Simulation summary

Calculations on C4H10Cl2N2NiO2 [P21/c] with r2SCAN+rVV10 yield a site moments (Ni) of 1.65 μB and a site moments (Cl) of 0.05 μB.
With DFT-r2SCAN, we obtain for La5Al [Cmmm] a reflectance (450 nm) of 70 %, a reflectance (550 nm) of 73 %, a reflectance (633 nm) of 71 % and a reflectance (650 nm) of 72 %.
With DFT-r2SCAN, we obtain for MnCo5Ga2 [I4/mmm] a reflectance (450 nm) of 48 %, a reflectance (550 nm) of 55 %, a reflectance (633 nm) of 56 % and a reflectance (650 nm) of 56 %.
With DFT-r2SCAN, we obtain for Ca9O2F14 [P-3] a mean Bader basin volume (Ca) of 11.9 Å³, a mean Bader basin volume (O) of 16.9 Å³ and a mean Bader basin volume (F) of 15.8 Å³.
With r2SCAN+rVV10, we obtain for Ni5PdSe12 [C2/m] a plasma frequency of 2.49 eV, a rms Fermi velocity of 3.30 ×10⁵ m/s, a resistivity times mean free path of 29.0 ×10⁻¹⁶ Ω m², a lowest plasma frequency of 2.41 eV, a highest plasma frequency of 2.53 eV and a resistivity times mean free path along best axis of 27.6 ×10⁻¹⁶ Ω m².
Calculations on K3Bi2CrSe6 [C2/m] with r2SCAN+rVV10 yield a sizes of spin moments (with spin-orbit coupling, Cr) of 2.96 μB.
With DFT-r2SCAN, we obtain for Tl2Cr3Se6 [C2/m] a band centre from the Fermi level (filled shells, Se 4p) of -2.66 eV.
Calculations on AgCo2Br6 [C2/c] with r2SCAN+U+rVV10 yield a field gradient Vzz (Ag) of -5.09 ×10²¹ V/m², a field gradient's asymmetry (Ag) of 0.03, a field gradient Vzz (Co) of -1.50 ×10²¹ V/m², a field gradient's asymmetry (Co) of 0.85, a quadrupole coupling size (Co) of 15.2 MHz and a highest NQR line (Co) of 3.01 MHz.
With DFT-r2SCAN, we obtain for CuNiCo4S8 [F-43m] a states at the Fermi level of 0.42 per eV per atom.
Calculations on SrLaN2 [C2/m] with DFT-r2SCAN yield a states at the Fermi level per eV per atom of its element (Sr 4d) of 0.13, a states at the Fermi level per eV per atom of its element (La 5d) of 0.24, a states at the Fermi level per eV per atom of its element (La 4f) of 0.041 and a states at the Fermi level per eV per atom of its element (N 2p) of 0.11.
With DFT-r2SCAN, we obtain for Nd2CdGe2 [P4/mbm] a mean interband ε2 from 800 to 2500 nm of 18.
Calculations on Fr2VTeSe2 [C2/m] with DFT-HSE06 yield a sizes of the largest moments within atomic spheres (V) of 0.82 μB.
With r2SCAN+U, we obtain for Na2VOF4 [C2/c] a mean Bader charge (Na) of 0.91 e, a mean Bader charge (V) of 2.23 e, a mean Bader charge (O) of -0.91 e and a mean Bader charge (F) of -0.79 e.
With DFT-r2SCAN, we obtain for LaAg2Zn3 [Cmcm] a volume of 19.6 Å³ per atom.
With DFT-r2SCAN, we obtain for MnPd5Sb [P4/mmm] a magnetisation of 0.46 T and a spin polarisation at Fermi level of 27 %.
With DFT-r2SCAN, we obtain for AlGe [Cmc21] (remark: metallic, and in good metals electrons carry most of the heat) a bulk over shear modulus of 1.87, a longitudinal sound speed of 5.49 km/s, a transverse sound speed of 3.07 km/s, a mean sound speed of 3.41 km/s, a Debye temperature of 365 K and a minimum lattice thermal conductivity of 0.83 W/(m K).
With DFT-r2SCAN, we obtain for CrCoAs [Pnma] an elastic constant (C11) of 203 GPa, an elastic constant (C12) of 68.3 GPa, an elastic constant (C13) of 76.6 GPa, an elastic constant (C22) of 221 GPa, an elastic constant (C23) of 104 GPa and an elastic constant (C33) of 253 GPa.
Calculations on Ba5GeSb2 [Pnma] with r2SCAN+rVV10 yield a nearest neighbours (Ba–Ge) of 3.21 Å and a nearest neighbours (Ba–Sb) of 3.56 Å.
Calculations on TlInThCl6 [P-31c] with DFT-HSE06 yield a theoretical least direct gap of 4.59 eV, a theoretical band gap with spin-orbit coupling of 4.26 eV and a theoretical least direct gap with spin-orbit coupling of 4.32 eV.
Calculations on TlEuMo2O8 [Pbcn] with DFT-r2SCAN yield a mean Bader basin volume (Tl) of 30.6 Å³, a mean Bader basin volume (Eu) of 14.6 Å³, a mean Bader basin volume (Mo) of 10.0 Å³ and a mean Bader basin volume (O) of 15.6 Å³.
Calculations on AsTe [P-3m1] with r2SCAN+rVV10 yield a theoretical band gap with spin-orbit coupling of 0.00 eV.
With DFT-r2SCAN, we obtain for V6ZnAl5 [Immm] a field gradient Vzz (Zn) of -4.75 ×10²¹ V/m², a field gradient's asymmetry (Zn) of 0.86, a quadrupole coupling size (Zn) of 14.0 MHz and a highest NQR line (Zn) of 3.79 MHz.
With r2SCAN+U+rVV10, we obtain for Na2TlMnCl6 [R3] an energy of formation of -1.56 eV per atom.
With r2SCAN+rVV10, we obtain for Sn(NH2)2F2 [C2/m] a distance to the next valence band of 1.15 eV.